According to RPBE, substitutional W on Cu sites at the (112)[1-10] symmetric tilt grain boundary of θ-phase CuAl<sub>2</sub> (solute coverage of one atom per 0.83 nm²) (remark: not checked against measurements; the fracture surfaces are metastable) has a Rice-Wang embrittlement energy per solute atom, signed negative for embrittlers and positive for cohesion enhancers, solute at its lowest-energy site on either fracture surface of -0.02 eV.

At the PBEsol level, manganese segregated at the Mo(110)∥N-terminated wz-AlN(000-1) coincidence interface (0.84 nm² of interface per solute atom, surface cell ratio 6:5, relative rotation 19.5°, residual AlN strain 1.4% / -0.6%) (remark: the same calculation in r2SCAN missed its lab check; an idealized interface, with no sites tried inside the AlN; includes a transfer of charge that parted faces wouldn't have) shows a ΔW<sub>sep</sub> per solute atom (Rice-Wang), solute on the AlN fracture surface, negative for embrittlement of -2.35 eV.

At the RPBE+D4 level, interfacial Zn in a coherent heterostructure of Cu(111) and two h-BN layers (0.66 nm² of interface per solute atom, surface cell ratio 1:1, relative rotation 0°, residual BN strain 0.7% / 0.7%) (remark: the same calculation in r2SCAN missed its lab check; an idealized interface, with no sites tried inside the BN) shows a Rice-Wang strengthening energy per solute atom (positive = strengthening, negative = embrittling), solute remaining on the Cu surface of -0.10 eV.

At the RPBE level, Mn segregant at the O-terminated Ir(111)/SiO<sub>2</sub>(0001) coincidence interface (SiO<sub>2</sub> as α-quartz) (0.83 nm² of interface per solute atom, surface cell ratio 13:4, relative rotation 13.9°, residual SiO<sub>2</sub> strain -0.4% / -0.4%) (remark: the same calculation in r2SCAN missed its lab check; an idealized interface, with no sites tried inside the SiO2; the partner has distorted; the fracture surfaces are metastable; the bare oxygen-rich face may have a lower form) shows a Rice-Wang strengthening energy per solute atom (positive = strengthening, negative = embrittling), solute remaining on the Ir surface of 0.88 eV.

At the r²SCAN level, Al substituting for Si at the coincidence interface of tetragonal MoSi<sub>2</sub>(110) with O-terminated α-quartz SiO<sub>2</sub>(0001) (1.59 nm² of interface per solute atom, surface cell ratio 9:7, relative rotation 19°, residual SiO<sub>2</sub> strain 4.4% / 4%) (remark: this method missed its lab check; an idealized interface, with no sites tried inside the SiO2; the partner has distorted; the conductor would break within itself first; the fracture surfaces are metastable; the bare oxygen-rich face may have a lower form) shows a ΔW<sub>sep</sub> per solute atom (Rice-Wang), solute on the MoSi<sub>2</sub> fracture surface, negative for embrittlement of 0.62 eV and a change in work of separation per unit area, solute on the MoSi<sub>2</sub> fracture surface of 0.06 J m⁻².

According to RPBE, Mn at the Σ13 (510)[001] symmetric tilt grain boundary in bcc Mo (solute coverage of one atom per 0.76 nm²) (remark: only its sign in r2SCAN was checked against measurements) has a Rice-Wang ΔW<sub>sep</sub> per solute, no solute migration to a better surface site after cleavage (< 0 embrittling) of -0.37 eV.

At the PBEsol level, H at the Σ13 (510)[001] symmetric tilt grain boundary in bcc W (solute coverage of one atom per 0.77 nm²) (remark: only its sign in r2SCAN was checked against measurements) shows a Rice-Wang embrittlement energy per solute atom, signed negative for embrittlers and positive for cohesion enhancers, solute at its lowest-energy site on either fracture surface of -0.51 eV.

According to r2SCAN+rVV10, interfacial Mo in the Ru(0001)/two-layer graphene coincidence supercell (one solute atom per 0.82 nm², matched at 13:16 surface cells, rotated by 13.9°, graphene strained by -1% and -1%) (remark: the same calculation in r2SCAN missed its lab check; an idealized interface, with no sites tried inside the graphene) has a Rice–Wang ΔW<sub>sep</sub> per solute atom (solute on the graphene fracture surface, < 0 if embrittling) of 6.23 eV and a ΔW<sub>sep</sub>/A with the solute on the graphene cleavage surface of 1.22 J m⁻².

At the r²SCAN level, Ge at the coincidence interface of Mo(110) with N-terminated TiN(111) (one solute atom per 0.98 nm², matched at 14:13 surface cells, rotated by 0.8°, TiN strained by 0.2% and -2.7%) (remark: this method missed its lab check; an idealized interface, with no sites tried inside the TiN; the fracture surfaces are metastable) shows a Rice-Wang strengthening energy per solute atom (positive = strengthening, negative = embrittling), solute remaining on the Mo surface of -1.84 eV and a W<sub>sep</sub>(segregated) − W<sub>sep</sub>(clean), solute on the Mo free surface of -0.30 J m⁻².

At the r²SCAN level, W at the coincidence interface of Ir(111) with Ta-terminated WC-type TaN(0001) (one solute atom per 1.02 nm², matched at 16:13 surface cells, rotated by 13.9°, TaN strained by 2.7% and 2.7%) (remark: this method missed its lab check; an idealized interface, with no sites tried inside the TaN; the host has moments that may be an artifact; the conductor would break within itself first) shows a ΔW<sub>sep</sub> per solute atom (Rice-Wang), solute on the TaN fracture surface, negative for embrittlement of 2.57 eV and a change in work of separation per unit area, solute on the TaN fracture surface of 0.40 J m⁻².

According to PBEsol, Pb solute atom at the Σ3 (111) symmetric tilt grain boundary about [1-10] in fcc Cu (solute coverage of one atom per 0.66 nm²) (remark: only its sign in r2SCAN was checked against measurements) has a Rice-Wang embrittlement energy per solute atom, signed negative for embrittlers and positive for cohesion enhancers, solute at its lowest-energy site on either fracture surface of -2.31 eV.

At the RPBE level, Al substituting for Si at the coincidence interface of tetragonal MoSi<sub>2</sub>(110) with N-terminated TiN(111) (0.71 nm² of interface per solute atom, surface cell ratio 4:9, relative rotation 0.1°, residual TiN strain 0.9% / 0.6%) (remark: the same calculation in r2SCAN missed its lab check; an idealized interface, with no sites tried inside the TiN; the fracture surfaces are metastable) shows a ΔW<sub>sep</sub> per solute atom (Rice-Wang), solute on the TiN fracture surface, negative for embrittlement of 0.07 eV.

At the PBEsol level, Cu_Ni substitutional defect at the coincidence-site interface of NiAl(110) and cubic (3C) SiC(111) with Si termination (1.16 nm² of interface per solute atom, surface cell ratio 10:14, relative rotation 10.9°, residual SiC strain 1.4% / -0.6%) (remark: the same calculation in r2SCAN missed its lab check; an idealized interface, with no sites tried inside the SiC) shows a ΔW<sub>sep</sub> per solute atom (Rice-Wang), solute on the NiAl fracture surface, negative for embrittlement of -0.14 eV.

According to PBEsol, Ru_Al at the Σ5 (210)[001] STGB of CsCl-type NiAl (solute coverage of one atom per 0.73 nm²) (remark: not checked against measurements) has a Rice-Wang embrittlement energy per solute atom, signed negative for embrittlers and positive for cohesion enhancers, solute at its lowest-energy site on either fracture surface of 0.77 eV.

According to PBEsol, Nb at the Rh/TiN coincidence phase boundary with (111) planes facing each other and Ti-terminated TiN (1.00 nm² of interface per solute atom, surface cell ratio 16:13, relative rotation 13.9°, residual TiN strain -0.4% / -0.4%) (remark: the same calculation in r2SCAN missed its lab check; an idealized interface, with no sites tried inside the TiN; the conductor would break within itself first) has a ΔW<sub>sep</sub> per solute atom (Rice-Wang), solute on the TiN fracture surface, negative for embrittlement of 3.60 eV.

According to PBEsol, As at the Cu(111)/β-Si<sub>3</sub>N<sub>4</sub>(0001) coincidence interface (0.50 nm² of interface per solute atom, surface cell ratio 9:1, relative rotation 0°, residual Si<sub>3</sub>N<sub>4</sub> strain -0.3% / -0.3%) (remark: the same calculation in r2SCAN missed its lab check; an idealized interface, with no sites tried inside the Si3N4; the conductor would break within itself first; the fracture surfaces are metastable) has a Rice-Wang strengthening energy per solute atom (positive = strengthening, negative = embrittling), solute remaining on the Cu surface of -1.01 eV.